{"compound": "rhombohedral HgGaAlO4", "space_group": "No. 160", "method": "DFT-PBEsol", "formation energy [eV/atom]": -1.73}
{"compound": "orthorhombic Ni2GeSi", "space_group": "No. 26", "method": "BLYP", "remark": "doubtful: it includes the strain energy of another functional's geometry", "formation energy [eV/atom]": -0.13}
{"compound": "rhombohedral InAlSe3", "space_group": "No. 155", "method": "PET-MAD-S 1.6 (machine-learned potential)", "formation energy [eV/atom]": -0.76}
{"compound": "MnTiI6", "space_group": "R3", "method": "rev-vdW-DF2", "formation energy [eV/atom]": -0.93}